crystal & space group & method & Li K-edge XANES first-peak cross section (BSE) [Mb] \\
\hline
Rb2LiAlH6 & Fm-3m & the Bethe-Salpeter equation for an X-ray absorption spectrum (on r2SCAN's bands) & 15.7 \\
LiOH & P4/nmm & the Bethe-Salpeter equation for an X-ray absorption spectrum (on r2SCAN's bands) & 3.180 \\